Calculated properties

- AuInSn in Amm2: r²SCAN a 4.717 Å, lattice parameter b 9.285 Å, cell length c 13.39 Å, mass per unit volume 9.749 g/cc, average distance from each atom to its closest neighbor 2.852 Å, smallest first-neighbour distance of gold 2.838 Å
- W₃MoS₈ in Imm2, -2% biaxial strain in the (010) plane: PBE+D3(BJ) a 3.090 Å, lattice parameter b 24.41 Å, cell length c 5.353 Å, mass per unit volume 7.433 g/cc, average distance from each atom to its closest neighbor 2.393 Å, smallest first-neighbour distance of molybdenum 2.389 Å
- Hf9Mn4Fe in P63/mmc: PBE a 8.382 Å, cell length c 8.168 Å
- calcium boride (CaB₆) in Pm3̄m: r²SCAN a 4.139 Å, mass per unit volume 2.457 g/cc, average distance from each atom to its closest neighbor 1.867 Å [lab value: a = 4.15 Å (CaB6 type (D21)), density 2.49 g/cm³ (cubic)]